DFT results

We ran DFT (PBE) on the Zn_Fe defect (site 1 of 2) in Ni₃Pt₂CoFe₂ (C2/m) (Zn doping level: 25%) and found that its D(E) averaged from about 0.4 eV below to about 0.4 eV above EF is 0.908 states/eV per atom, its electron spin polarization in an energy window around EF is -49.96 %, its total magnetic moment per cell is 16.96 μ_B and its maximum local spin moment is 2.960 μ_B.
When a neutral N vacancy (site 2 of 8) in Sn3Ge2SiN8 (Pm) (28-atom cell) is calculated with DFT (PBEsol) (remark: doubtful), the total magnetic moment per cell is 0.283 μ_B and the maximum local spin moment is 0.051 μ_B.
We ran DFT (PBE) on the (100) surface of VNbS4 (Cmmm) (8.2 Å film) and found that its D(E) averaged from about 0.2 eV below to about 0.2 eV above EF is 0.891 states/eV per atom.
When the W_V⁰ defect in W₂VN₃ (P6̄m2) (24-atom host supercell) is calculated with DFT (PBE), the D(E) averaged from about 0.4 eV below to about 0.4 eV above EF is 0.478 states/eV per atom.